DFT results

GGA-PBEsol run on Li3Sc3Ag3Al2Ga [Imm2] (remark: doubtful: the gap is so narrow that the bands may be crossed or inverted) finished: computed minimum direct band gap = 0.038 eV
r²SCAN run on NbNiPt [C2/c], +1.5% (001) biaxial strain finished: electronic DOS in a window of about ±0.2 eV centered on the Fermi energy = 0.683 states/eV per atom, strain energy = 8.867 meV atom⁻¹, mean biaxial stress (tension positive) = 6.314 GPa
GGA-PBEsol run on SrCdS2O8 [R-3] finished: cell volume per atom = 12.5 Å³ per atom
MACE-MPA-0 (machine-learned potential) run on PtNiSi [P42/mmc] finished: E_form = -0.55 eV per atom